Computed values

Q: What does r²SCAN give for VAsH (space group Immm) (with the lattice vectors of VAsF)?
A: The magnetization M is 0.04 Bohr magnetons per atom.

Q: What does PBE give for LaV2GeSi (space group Imma)?
A: The magnetization M is 0.00 Bohr magnetons per atom.